Task: estimate the r2SCAN result for Mg-doped Σ9 (114)[1-10] symmetric tilt grain boundary in bcc W (solute coverage of one atom per 0.85 nm²) (remark: only its sign was checked against measurements).
Answer: solute-induced change in the work of separation per solute atom in the Rice-Wang model, lowest-energy site on either fracture surface (negative = embrittling) -1.38 eV and change in ideal work of separation per area, solute in its most stable free-surface site on either side -0.26 J/m2

Q: What does RPBE give for manganese on Si sites in the B20 CoSi(001) / Ti-terminated TiN(111) coincidence interface (one solute per 1.15 nm² of interface, lattice-matched at 6:15 surface cells with a 0° twist, mismatch strain of 1.5% and -2.4% taken up by TiN) (remark: the same calculation in r2SCAN missed its lab check; an idealized interface, with no sites tried inside the TiN; the interface was relaxed in a higher electronic state; the conductor would break within itself first)?
A: The Rice-Wang ΔW_sep per solute, solute retained on the cleaved CoSi surface (< 0 embrittling) is 0.21 eV.

Q: What does r2SCAN give for Ti substituting for Si at the (211) twin boundary in C11b MoSi2 (one solute atom per 0.85 nm²) (remark: not checked against measurements)?
A: The solute-induced change in the work of separation per solute atom in the Rice-Wang model, lowest-energy site on either fracture surface (negative = embrittling) is 1.03 eV, the change in ideal work of separation per area, solute in its most stable free-surface site on either side is 0.19 J/m2 and the solute segregation energy to the free surface of MoSi2, substitutional bulk reference, most favourable site on either fracture surface (negative favours segregation) is -1.18 eV.

Task: estimate the r2SCAN result for ruthenium substituted for silicon at the (113) twin boundary in C54-structured TiSi2 (area per solute 0.72 nm², axis convention a < b < c) (remark: not checked against measurements; the fracture surfaces are metastable).
Answer: solute-induced change in the work of separation per solute atom in the Rice-Wang model, lowest-energy site on either fracture surface (negative = embrittling) 0.39 eV, change in ideal work of separation per area, solute in its most stable free-surface site on either side 0.09 J/m2 and solute segregation energy to the free surface of TiSi2, substitutional bulk reference, most favourable site on either fracture surface (negative favours segregation) -2.05 eV

Q: What does r2SCAN give for Ni at the coincidence-type interphase boundary between (111)-oriented Cu and (0001)-oriented, Ta-terminated trigonal Ta2N (one solute per 0.72 nm² of interface, lattice-matched at 13:9 surface cells with a 13.9° twist, mismatch strain of -1.2% and -1.2% taken up by Ta2N) (remark: this method missed its lab check; an idealized interface, with no sites tried inside the Ta2N; the conductor would break within itself first)?
A: The Rice-Wang ΔW_sep per solute, solute retained on the cleaved Ta2N surface (< 0 embrittling) is 0.14 eV and the W_sep(segregated) − W_sep(clean) per unit area, solute on the Ta2N fracture surface is 0.03 J/m2.

Task: estimate the PBEsol result for interstitial C at the coincidence interface of Si-terminated CoSi2(111) with Ru(0001) (one solute atom per 0.86 nm², matched at 7:13 surface cells, rotated by 5.2°, Ru strained by 2% and 2%) (remark: the same calculation in r2SCAN missed its lab check; an idealized interface, with no sites tried inside the Ru; it's nearly two separate defects in one place; the conductor would break within itself first).
Answer: Rice-Wang ΔW_sep per solute, solute retained on the cleaved CoSi2 surface (< 0 embrittling) 1.03 eV

Q: What does RPBE give for Si segregant at the N-terminated Mo(110)/WC-type TaN(0001) coincidence interface (one solute per 1.05 nm² of interface, lattice-matched at 15:14 surface cells with a 0.4° twist, mismatch strain of 1.4% and -0.7% taken up by TaN) (remark: the same calculation in r2SCAN missed its lab check; an idealized interface, with no sites tried inside the TaN; the fracture surfaces are metastable)?
A: The Rice-Wang change in cleavage work per impurity atom (negative when embrittling), impurity left on the Mo side of the cleaved interface is -1.18 eV.

Q: What does r2SCAN give for Zn at the bcc Mo Σ11 (113)[1-10] symmetric tilt boundary (solute coverage of one atom per 0.99 nm²) (remark: only its sign was checked against measurements)?
A: The solute-induced change in the work of separation per solute atom in the Rice-Wang model, lowest-energy site on either fracture surface (negative = embrittling) is -0.88 eV and the change in ideal work of separation per area, solute in its most stable free-surface site on either side is -0.14 J/m2.

Q: What does PBEsol give for Ru on a Co site at the Σ5 (310)[001] symmetric tilt grain boundary of CaF2-type CoSi2 (solute coverage of one atom per 0.89 nm²) (remark: not checked against measurements; the fracture surfaces are metastable)?
A: The solute-induced change in the work of separation per solute atom in the Rice-Wang model, lowest-energy site on either fracture surface (negative = embrittling) is -0.81 eV.

Q: What does RPBE give for Ta segregated to the coincidence interface between Ru(0001) and N-terminated wurtzite AlN(000-1) (one solute per 0.76 nm² of interface, lattice-matched at 4:3 surface cells with a 30° twist, mismatch strain of 0.5% and 0.5% taken up by AlN) (remark: the same calculation in r2SCAN missed its lab check; an idealized interface, with no sites tried inside the AlN)?
A: The Rice-Wang change in cleavage work per impurity atom (negative when embrittling), impurity left on the Ru side of the cleaved interface is 0.95 eV.

Task: estimate the r2SCAN result for interstitial N at the coincidence interface of tetragonal MoSi2(110) with N-terminated TiN(111) (one solute per 0.71 nm² of interface, lattice-matched at 4:9 surface cells with a 0.1° twist, mismatch strain of 0.9% and 0.6% taken up by TiN) (remark: this method missed its lab check; an idealized interface, with no sites tried inside the TiN; the fracture surfaces are metastable).
Answer: Rice-Wang ΔW_sep per solute, solute retained on the cleaved MoSi2 surface (< 0 embrittling) -1.34 eV and W_sep(segregated) − W_sep(clean) per unit area, solute on the MoSi2 fracture surface -0.30 J/m2

Q: What does RPBE+D4 give for Al on the Ni site at the Pnma NiSi(010)/bilayer graphene coincidence interface (1.13 nm² per solute atom, 4:21 coincidence of surface unit cells, 12.6° in-plane rotation, strain in graphene of 2.4% and 1%) (remark: the same calculation in r2SCAN missed its lab check; an idealized interface, with no sites tried inside the graphene; its dispersion energy is unsure; its electronic state is unsure)?
A: The Rice-Wang ΔW_sep per solute, solute retained on the cleaved NiSi surface (< 0 embrittling) is -0.08 eV.

Q: What does PBEsol give for phosphorus substituting for scandium at the coincidence interface of Al3Sc(111) with N-terminated wurtzite-type AlN(000-1) (one solute per 1.16 nm² of interface, lattice-matched at 4:13 surface cells with a 13.9° twist, mismatch strain of 3.2% and 3.2% taken up by AlN) (remark: the same calculation in r2SCAN missed its lab check; an idealized interface, with no sites tried inside the AlN; the conductor would break within itself first; the fracture surfaces are metastable)?
A: The Rice-Wang ΔW_sep per solute, solute retained on the cleaved Al3Sc surface (< 0 embrittling) is -0.96 eV.

Q: What does r2SCAN+rVV10 give for Ni at the Rh(111)/bilayer graphene coincidence interface (0.81 nm² per solute atom, 13:16 coincidence of surface unit cells, 13.9° in-plane rotation, strain in graphene of -1.6% and -1.6%) (remark: the same calculation in r2SCAN missed its lab check; an idealized interface, with no sites tried inside the graphene; the host has moments that may be an artifact)?
A: The Rice-Wang change in cleavage work per impurity atom (negative when embrittling), impurity left on the Rh side of the cleaved interface is 0.01 eV and the ΔW_sep (solute on the Rh fracture surface) is 0.00 J/m2.

Q: What does r2SCAN give for Ar segregated at the Σ7 (21-30)[0001] symmetric tilt grain boundary in hcp Ru (solute coverage of one atom per 0.61 nm²) (remark: only its sign was checked against measurements; the host has moments that may be an artifact)?
A: The solute-induced change in the work of separation per solute atom in the Rice-Wang model, lowest-energy site on either fracture surface (negative = embrittling) is -6.07 eV and the change in ideal work of separation per area, solute in its most stable free-surface site on either side is -1.59 J/m2.

Task: estimate the r2SCAN result for H at the Σ5 symmetric tilt grain boundary on the (210) plane with [001] tilt axis in fcc Au (solute coverage of one atom per 0.76 nm²) (remark: only its sign was checked against measurements).
Answer: solute-induced change in the work of separation per solute atom in the Rice-Wang model, lowest-energy site on either fracture surface (negative = embrittling) -0.56 eV and change in ideal work of separation per area, solute in its most stable free-surface site on either side -0.12 J/m2